Relaxed structures from a DFT study of the etch step *OH + *OH → *O + H2O(g) (H2O forming from OH and a neighbouring OH; once the site has reacted with 2 HCl) on bare anatase TiO2(101)

They can include metastable forms and reference structures, such as a clean host or a free molecule. Learned potentials proposed many of the starting structures, and made any amorphous part.

A slab (Cl2O95Ti48), relaxed in r2SCAN+rVV10 with the first 36 atoms held:
145
Lattice="11.3252 0 0 0 10.2475 0 0 0 27.5" pbc="T T F"
O 3.773 1.525 6
O 7.548 1.525 6
O 11.323 1.525 6
O 1.885 6.649 6
O 5.661 6.649 6
O 9.436 6.649 6
O 1.886 3.627 6.66
O 5.661 3.627 6.66
O 9.436 3.627 6.66
O 3.773 8.751 6.66
O 7.548 8.751 6.66
O 11.323 8.751 6.66
Ti 3.774 3.12 6.878
Ti 7.549 3.12 6.878
Ti 11.324 3.12 6.878
Ti 1.886 8.243 6.878
Ti 5.661 8.243 6.878
Ti 9.436 8.243 6.878
Ti 3.773 0.345 7.408
Ti 7.548 0.345 7.408
Ti 11.323 0.345 7.408
O 3.773 5.083 7.402
O 7.548 5.083 7.402
O 11.323 5.083 7.402
Ti 1.885 5.469 7.408
Ti 5.66 5.469 7.408
Ti 9.435 5.469 7.408
O 1.886 10.207 7.402
O 5.661 10.207 7.402
O 9.436 10.207 7.402
O 3.773 2.171 8.378
O 7.549 2.171 8.378
O 11.324 2.171 8.378
O 1.886 7.295 8.378
O 5.661 7.295 8.378
O 9.436 7.295 8.378
O 1.885 5.041 9.449
O 5.661 5.042 9.451
O 9.437 5.041 9.452
O 3.775 10.163 9.452
O 7.547 10.161 9.467
O 11.324 10.163 9.454
Ti 7.544 1.634 10.313
Ti 0.001 1.67 10.321
Ti 3.777 1.671 10.322
Ti 1.889 6.795 10.32
Ti 5.662 6.793 10.32
Ti 9.434 6.806 10.302
O 1.886 2.068 10.369
O 5.663 2.066 10.373
O 9.435 2.069 10.366
O 3.774 7.194 10.372
O 7.551 7.191 10.38
O 11.322 7.193 10.373
O 3.775 3.563 10.942
O 7.549 3.567 10.939
O 11.322 3.563 10.942
O 1.885 8.689 10.947
O 9.437 8.686 10.946
Ti 1.886 3.949 10.988
Ti 5.67 3.947 10.992
Ti 9.425 3.931 10.98
O 5.661 8.688 10.95
Ti 3.774 9.077 10.996
Ti 11.324 9.075 10.997
Ti 7.546 9.057 11.065
O 3.772 0.612 11.843
O 11.316 0.615 11.848
O 1.887 5.733 11.84
O 5.665 5.736 11.845
O 9.429 5.736 11.841
O 7.558 0.617 11.858
O 1.88 3.532 12.957
O 5.669 3.535 12.955
O 9.435 3.531 12.971
O 3.78 8.661 12.963
O 7.551 8.655 12.995
O 11.316 8.661 12.963
Ti 9.429 5.372 13.735
Ti 7.537 0.144 13.811
Ti 0.008 0.2 13.814
Ti 3.779 0.197 13.815
Ti 1.889 5.321 13.804
Ti 5.663 5.325 13.806
O 1.885 0.585 13.856
O 5.665 0.582 13.857
O 9.435 0.59 13.885
O 3.774 5.706 13.864
O 7.551 5.706 13.888
O 11.32 5.712 13.854
O 3.774 2.077 14.428
O 1.888 7.205 14.41
O 7.553 2.08 14.458
O 11.32 2.071 14.464
Ti 9.418 2.45 14.475
Ti 1.887 2.481 14.486
Ti 5.669 2.475 14.481
O 5.658 7.196 14.455
O 9.44 7.199 14.461
Ti 0.005 7.601 14.489
Ti 3.775 7.602 14.492
Ti 7.541 7.555 14.677
O 1.879 4.236 15.343
O 5.662 4.233 15.341
O 9.438 4.271 15.343
O 0.007 9.36 15.349
O 3.777 9.364 15.35
O 7.539 9.376 15.375
O 1.901 1.988 16.433
O 5.652 1.992 16.422
O 0.063 7.117 16.432
O 3.739 7.122 16.434
O 9.425 2.064 16.517
O 7.529 7.135 16.519
Ti 9.403 4.007 17.186
Ti 1.88 3.814 17.392
Ti 5.656 3.844 17.37
O 3.762 4.21 17.371
O 7.555 4.237 17.395
O 11.321 4.219 17.375
Ti 0.042 8.941 17.382
Ti 3.784 8.941 17.4
Ti 7.505 8.878 17.385
O 1.895 9.333 17.387
O 5.653 9.333 17.401
O 9.439 9.35 17.356
Ti 9.412 0.921 17.876
Ti 1.895 1.046 17.936
Ti 5.664 1.065 17.932
Ti 0.032 6.179 17.943
Ti 3.764 6.169 17.937
O 0 0.531 18.123
O 7.551 0.561 18.124
O 5.624 5.684 18.113
O 9.463 5.719 18.064
O 3.774 0.545 18.153
O 1.887 5.647 18.186
Ti 7.521 6.115 18.379
O 1.87 2.644 18.805
O 5.66 2.667 18.784
O 0.003 7.787 18.801
O 3.77 7.774 18.807
O 7.547 7.863 18.878
Cl 9.481 2.682 19.41
Cl 7.548 5.301 20.46

A slab (Cl2O95Ti48), relaxed in r2SCAN+rVV10 with the first 36 atoms held:
145
Lattice="11.3252 0 0 0 10.2475 0 0 0 27.5" pbc="T T F"
O 3.773 1.525 6
O 7.548 1.525 6
O 11.323 1.525 6
O 1.885 6.649 6
O 5.661 6.649 6
O 9.436 6.649 6
O 1.886 3.627 6.66
O 5.661 3.627 6.66
O 9.436 3.627 6.66
O 3.773 8.751 6.66
O 7.548 8.751 6.66
O 11.323 8.751 6.66
Ti 3.774 3.12 6.878
Ti 7.549 3.12 6.878
Ti 11.324 3.12 6.878
Ti 1.886 8.243 6.878
Ti 5.661 8.243 6.878
Ti 9.436 8.243 6.878
Ti 3.773 0.345 7.408
Ti 7.548 0.345 7.408
Ti 11.323 0.345 7.408
O 3.773 5.083 7.402
O 7.548 5.083 7.402
O 11.323 5.083 7.402
Ti 1.885 5.469 7.408
Ti 5.66 5.469 7.408
Ti 9.435 5.469 7.408
O 1.886 10.207 7.402
O 5.661 10.207 7.402
O 9.436 10.207 7.402
O 3.773 2.171 8.378
O 7.549 2.171 8.378
O 11.324 2.171 8.378
O 1.886 7.295 8.378
O 5.661 7.295 8.378
O 9.436 7.295 8.378
O 3.774 10.168 9.45
O 7.548 10.167 9.449
O 1.886 5.034 9.468
O 5.66 5.037 9.453
O 9.437 5.036 9.454
O -0.001 10.169 9.451
Ti 0.007 1.671 10.318
Ti 3.771 1.671 10.32
Ti 7.543 1.672 10.319
Ti 1.889 6.755 10.314
Ti 5.656 6.792 10.321
Ti 9.44 6.806 10.305
O 1.885 2.071 10.378
O 5.662 2.071 10.371
O 9.436 2.075 10.366
O 3.772 7.188 10.374
O 7.551 7.189 10.371
O 11.323 7.187 10.374
O 1.885 8.692 10.931
O 5.662 8.688 10.934
O 9.437 8.686 10.928
O 3.775 3.563 10.959
O 7.549 3.564 10.955
O 11.322 3.563 10.961
Ti 9.438 3.936 10.985
Ti 5.658 3.953 10.999
Ti 0.011 9.069 10.99
Ti 3.762 9.071 10.99
Ti 7.545 9.071 10.985
Ti 1.887 3.934 11.07
O 3.766 0.616 11.843
O 7.555 0.614 11.842
O 11.324 0.618 11.846
O 5.661 5.733 11.845
O 9.436 5.732 11.843
O 1.887 5.735 11.856
O 3.774 8.667 12.946
O 7.553 8.662 12.948
O 11.32 8.667 12.946
O 1.883 3.527 13.005
O 5.662 3.531 12.973
O 9.439 3.526 12.987
Ti 9.441 5.366 13.746
Ti 0.017 0.21 13.799
Ti 3.767 0.207 13.802
Ti 7.533 0.206 13.8
Ti 1.891 5.257 13.817
Ti 5.655 5.318 13.817
O 1.884 0.591 13.889
O 5.662 0.597 13.851
O 9.436 0.606 13.872
O 3.773 5.69 13.872
O 7.552 5.702 13.86
O 11.322 5.697 13.862
O 1.889 7.211 14.391
O 5.659 7.203 14.405
O 9.438 7.202 14.424
O 3.777 2.072 14.478
O 7.551 2.074 14.469
O 11.316 2.067 14.508
Ti 5.652 2.484 14.508
Ti 9.435 2.453 14.492
Ti 0.025 7.595 14.466
Ti 3.758 7.596 14.468
Ti 7.539 7.602 14.469
Ti 1.888 2.435 14.705
O 3.781 9.356 15.327
O 7.54 9.358 15.329
O 11.323 9.355 15.326
O 5.667 4.244 15.362
O 1.877 4.257 15.394
O 9.44 4.276 15.366
O 0.059 7.121 16.406
O 3.758 7.117 16.408
O 7.508 7.114 16.418
O 1.898 2.014 16.54
O 5.68 2.004 16.451
O 9.405 2.067 16.537
Ti 9.451 3.987 17.211
Ti 0.064 8.976 17.337
O 5.662 9.338 17.343
O 9.426 9.365 17.304
Ti 1.899 3.766 17.422
Ti 5.651 3.825 17.411
O 3.78 4.212 17.417
O 7.558 4.225 17.413
O 11.313 4.215 17.427
Ti 7.499 8.941 17.364
Ti 3.761 8.972 17.357
O 1.894 9.379 17.356
Ti 9.434 0.911 17.889
Ti 0.05 6.208 17.93
Ti 3.757 6.191 17.924
Ti 7.517 6.187 17.931
Ti 5.662 1.055 17.954
O 3.813 0.554 18.131
O 11.287 0.555 18.097
O 9.44 5.721 18.071
O 7.546 0.511 18.168
O 1.893 5.692 18.155
O 5.656 5.679 18.154
Ti 1.905 0.981 18.378
O 5.678 2.655 18.821
O 3.782 7.8 18.77
O 7.549 7.79 18.789
O 11.316 7.814 18.764
O 1.887 2.723 18.899
Cl 9.424 2.694 19.438
Cl 1.856 0.095 20.431
